Computed values

[r²SCAN, from the optical spectrum] tetragonal Ge2Ni2Y (I4/mmm), wavelength: 633, thickness: 10: Drude plasma energy ħω_p = 4.97 eV
[r²SCAN, from the optical spectrum] orthorhombic Ge4Rh4Zr3 (Immm), wavelength: 633, thickness: 10: Drude plasma energy ħω_p = 3.06 eV
[PBEsol, from the optical spectrum] orthorhombic Al2Er3Ni2Si2 (Amm2), wavelength: 633, thickness: 10: Drude plasma energy ħω_p = 2.96 eV